First-principles data

rev-vdW-DF2 with HSE06 band edges predicts that a silicon dopant on an oxygen site in wurtzite zinc monoxide (using elemental reference phases for the atomic chemical potentials) (remark: an unsure finite-size correction; not checked against measurements) has a defect formation enthalpy with the Fermi energy at midgap of 2.85 eV and an equilibrium charge state for a mid-gap Fermi level of 4 e.

r²SCAN with HSE06 band edges gives Si on Ga's site in Ga7AlAs8 (F-43m) (an ordered alloy, on the 4a site with 4 As neighbours at a mean 2.46 Å, with the pure elements as reservoirs) (remark: not checked against measurements) a defect formation enthalpy with the Fermi energy at midgap of 1.01 eV and an equilibrium charge state for a mid-gap Fermi level of 1 e.

HSE06 predicts that a tungsten dopant on a lanthanum site in C-type lanthanum sesquioxide (24d site, coordinated by 6 O at 2.45 Å on average, elemental reservoirs) (remark: a hybrid suits this metal reservoir poorly; not checked against measurements) has a defect formation enthalpy with the Fermi energy at midgap of 3.41 eV, an equilibrium charge state for a mid-gap Fermi level of 3 e, an E_f(q = +3, EF = E_VBM) of -4.00 eV, an E_f(q = +2, EF = E_VBM) of -0.74 eV, an E_f(q = +1, EF = E_VBM) of 2.78 eV and an E_f(q = 0, EF = E_VBM) of 6.79 eV.

r²SCAN with HSE06 band edges predicts that interstitial O in InAl3P4 (P-43m) (an ordered alloy, with the pure elements as reservoirs) (remark: a lower state may be missing; not checked against measurements) has a defect formation enthalpy with the Fermi energy at midgap of -1.88 eV and an equilibrium charge state for a mid-gap Fermi level of 0.00 e.

HSE06 predicts that a potassium dopant on a titanium site in tetragonal lead(II) titanate (using elemental reference phases for the atomic chemical potentials) (remark: a hybrid suits this metal reservoir poorly; not checked against measurements) has a defect formation enthalpy with the Fermi energy at midgap of 7.32 eV, an equilibrium charge state for a mid-gap Fermi level of -3 e, an E_f(q = -1, EF = E_VBM) of 11.05 eV and an E_f(q = -3, EF = E_VBM) of 11.99 eV.

rev-vdW-DF2 with HSE06 band edges gives an iodine dopant on a sulfur site in ordered ZnSe0.25S0.75 (P-43m) (atomically ordered alloy, each species in equilibrium with its pure elemental phase) (remark: not converged with the cell's size; not checked against measurements) a defect formation enthalpy with the Fermi energy at midgap of 1.30 eV and an equilibrium charge state for a mid-gap Fermi level of 1 e.

r²SCAN with HSE06 band edges predicts that a palladium dopant on a zinc site in ordered Mg0.5Zn0.5O (Pmc2_1) (atomically ordered alloy, each species in equilibrium with its pure elemental phase) (remark: not checked against measurements) has a defect formation enthalpy with the Fermi energy at midgap of 4.28 eV and an equilibrium charge state for a mid-gap Fermi level of 0.00 e.

r²SCAN+rVV10 with HSE06 band edges gives a silicon dopant on a sulfur site in ordered GeSe0.75S0.25 (P-1) (ordered alloy, at the chemical-potential limit that minimizes the defect formation energy, μ_Si = -1.06 eV and μ_S = -0.6 eV referenced to the elements) (remark: not checked against measurements) a defect formation enthalpy with the Fermi energy at midgap of 2.79 eV.

HSE06 gives As on Ga's site in Ga3AlP4 (P-43m) (an ordered alloy, with the pure elements as reservoirs) (remark: not checked against measurements) a defect formation enthalpy with the Fermi energy at midgap of 2.87 eV, an equilibrium charge state for a mid-gap Fermi level of 1 e, an E_f(q = +2, EF = E_VBM) of 0.88 eV, an E_f(q = +1, EF = E_VBM) of 1.72 eV and an E_f(q = 0, EF = E_VBM) of 2.98 eV.

rev-vdW-DF2 with HSE06 band edges gives a barium dopant on an aluminum site in cubic aluminum monophosphide (using elemental reference phases for the atomic chemical potentials) (remark: not converged with the cell's size; not checked against measurements) a defect formation enthalpy with the Fermi energy at midgap of 2.43 eV and an equilibrium charge state for a mid-gap Fermi level of 0.00 e.

HSE06 predicts that a nickel dopant on a cadmium site in sphalerite-type cadmium(II) telluride (using elemental reference phases for the atomic chemical potentials) (remark: a hybrid suits this metal reservoir poorly; not checked against measurements) has a defect formation enthalpy with the Fermi energy at midgap of 0.80 eV, an equilibrium charge state for a mid-gap Fermi level of 0.00 e, an E_f(q = 0, EF = E_VBM) of 0.80 eV and an E_f(q = -1, EF = E_VBM) of 1.85 eV.

HSE06 predicts that fluorine in an interstitial position in rhombohedral perovskite lanthanum aluminium oxide (using elemental reference phases for the atomic chemical potentials) (remark: a lower state may be missing; not checked against measurements) has a defect formation enthalpy with the Fermi energy at midgap of 0.85 eV, an equilibrium charge state for a mid-gap Fermi level of -1 e, an E_f(q = +1, EF = E_VBM) of -1.50 eV and an E_f(q = -1, EF = E_VBM) of 3.59 eV.

r²SCAN+rVV10 with HSE06 band edges gives In on Ga's site in GaAlSb2 (P-4m2) (an ordered alloy, with the pure elements as reservoirs) (remark: not checked against measurements) a defect formation enthalpy with the Fermi energy at midgap of 0.07 eV and an equilibrium charge state for a mid-gap Fermi level of 0.00 e.

r²SCAN+rVV10 with HSE06 band edges gives a gold dopant on a bismuth site in rhombohedral dibismuth triselenide (under the most favourable growth conditions for the dopant, Δμ_Au = -0.18 eV and Δμ_Bi = -1.09 eV relative to the elemental phases) (remark: not checked against measurements) a defect formation enthalpy with the Fermi energy at midgap of 0.90 eV.

rev-vdW-DF2 with HSE06 band edges gives a barium dopant on an arsenic site in monoclinic diarsenic triselenide (at the 4e position coordinated by 3 Se atoms, mean bond length 2.42 Å, using elemental reservoirs) (remark: not checked against measurements) a defect formation enthalpy with the Fermi energy at midgap of -2.98 eV and an equilibrium charge state for a mid-gap Fermi level of -1 e.

rev-vdW-DF2 with HSE06 band edges predicts that a barium dopant on a gallium site in zinc blende gallium(III) antimonide (using elemental reference phases for the atomic chemical potentials) (remark: an unsure finite-size correction; not converged with the cell's size; not checked against measurements) has a defect formation enthalpy with the Fermi energy at midgap of 0.63 eV and an equilibrium charge state for a mid-gap Fermi level of -1 e.

rev-vdW-DF2 with HSE06 band edges predicts that an antimony dopant on a zinc site in ordered Mg0.25Zn0.75Se (P-43m) (atomically ordered alloy, each species in equilibrium with its pure elemental phase) (remark: not checked against measurements) has a defect formation enthalpy with the Fermi energy at midgap of 2.28 eV and an equilibrium charge state for a mid-gap Fermi level of 1 e.

rev-vdW-DF2 with HSE06 band edges gives a germanium dopant on an indium site in ordered In0.25Al0.75As (P-43m) (atomically ordered alloy, each species in equilibrium with its pure elemental phase) (remark: not checked against measurements) a defect formation enthalpy with the Fermi energy at midgap of 0.56 eV and an equilibrium charge state for a mid-gap Fermi level of 1 e.

HSE06 predicts that an oxygen dopant on a tellurium site in rhombohedral germanium(II) telluride (using elemental reference phases for the atomic chemical potentials) (remark: not checked against measurements) has a defect formation enthalpy with the Fermi energy at midgap of -0.94 eV, an equilibrium charge state for a mid-gap Fermi level of -3 e, an E_f(q = 0, EF = E_VBM) of -0.87 eV, an E_f(q = -2, EF = E_VBM) of -0.20 eV, an E_f(q = -3, EF = E_VBM) of 0.14 eV and an E_f(q = -4, EF = E_VBM) of 0.79 eV.

rev-vdW-DF2 with HSE06 band edges predicts that a lead dopant on a titanium site in rhombohedral barium metatitanate (R3m) (using elemental reference phases for the atomic chemical potentials) (remark: not checked against measurements) has a defect formation enthalpy with the Fermi energy at midgap of 7.66 eV and an equilibrium charge state for a mid-gap Fermi level of 0.00 e.

r²SCAN+rVV10 with HSE06 band edges predicts that Br on Se's site in rock-salt PbSe (Fm-3m) (with the pure elements as reservoirs) (remark: not checked against measurements) has a defect formation enthalpy with the Fermi energy at midgap of -0.35 eV and an equilibrium charge state for a mid-gap Fermi level of 1 e.

rev-vdW-DF2 with HSE06 band edges predicts that a lithium dopant on a zirconium site in ordered Hf0.5Zr0.5O2 (P2_1) (atomically ordered alloy, each species in equilibrium with its pure elemental phase) (remark: not checked against measurements) has a defect formation enthalpy with the Fermi energy at midgap of 6.03 eV and an equilibrium charge state for a mid-gap Fermi level of -3 e.

HSE06 predicts that a nitrogen dopant on a tellurium site in BiSbTe3 (P2/m) (ordered alloy, 2n, first shell of 1 Sb plus 2 Bi averaging 3.04 Å, elemental-reservoir limit with zero chemical potential offsets) (remark: an unsure finite-size correction; not checked against measurements) has a defect formation enthalpy with the Fermi energy at midgap of 2.54 eV, an equilibrium charge state for a mid-gap Fermi level of -1 e and an E_f(q = -1, EF = E_VBM) of 2.85 eV.

rev-vdW-DF2 with HSE06 band edges gives a calcium dopant on an antimony site in orthorhombic diantimony triselenide (4c site, 6 selenium neighbours, average distance 2.95 Å, chemical potentials fixed at the pure-element values) (remark: not checked against measurements) a defect formation enthalpy with the Fermi energy at midgap of -3.29 eV and an equilibrium charge state for a mid-gap Fermi level of -1 e.

rev-vdW-DF2 with HSE06 band edges predicts that copper in an interstitial position in α-molybdic anhydride (Pnma) (using elemental reference phases for the atomic chemical potentials) (remark: a lower state may be missing; not checked against measurements) has a defect formation enthalpy with the Fermi energy at midgap of -0.26 eV and an equilibrium charge state for a mid-gap Fermi level of 1 e.

rev-vdW-DF2 with HSE06 band edges gives Si on Al's site in MgAl2O4 spinel (Fd-3m) (with the pure elements as reservoirs) (remark: not checked against measurements) a defect formation enthalpy with the Fermi energy at midgap of 1.14 eV and an equilibrium charge state for a mid-gap Fermi level of 1 e.

rev-vdW-DF2 with HSE06 band edges gives a niobium dopant on a silicon site in hafnon (hafnium(IV) silicate) (using elemental reference phases for the atomic chemical potentials) (remark: not converged with the cell's size; not checked against measurements) a defect formation enthalpy with the Fermi energy at midgap of 2.65 eV and an equilibrium charge state for a mid-gap Fermi level of 1 e.

rev-vdW-DF2 with HSE06 band edges gives Co on Ta's site in B-Ta2O5 (C2/c) (with the pure elements as reservoirs) (remark: not checked against measurements) a defect formation enthalpy with the Fermi energy at midgap of 8.46 eV and an equilibrium charge state for a mid-gap Fermi level of -2 e.

rev-vdW-DF2 with HSE06 band edges predicts that potassium in an interstitial position in tellurantimony (diantimony tritelluride) (using elemental reference phases for the atomic chemical potentials) (remark: an unsure finite-size correction; a lower state may be missing; not converged with the cell's size; not checked against measurements) has a defect formation enthalpy with the Fermi energy at midgap of -0.15 eV and an equilibrium charge state for a mid-gap Fermi level of 1 e.

HSE06 gives interstitial Ta in 2H-MoTe2 (P63/mmc) (with the pure elements as reservoirs) (remark: a lower state may be missing; not converged with the cell's size; a hybrid suits this metal reservoir poorly; not checked against measurements) a defect formation enthalpy with the Fermi energy at midgap of 1.39 eV, an equilibrium charge state for a mid-gap Fermi level of 0.00 e, an E_f(q = +1, EF = E_VBM) of 1.13 eV and an E_f(q = 0, EF = E_VBM) of 1.39 eV.

r²SCAN+rVV10 with HSE06 band edges gives As on Cd's site in Mg3CdTe4 (P-43m) (an ordered alloy, with the pure elements as reservoirs) (remark: not checked against measurements) a defect formation enthalpy with the Fermi energy at midgap of 2.44 eV and an equilibrium charge state for a mid-gap Fermi level of 1 e.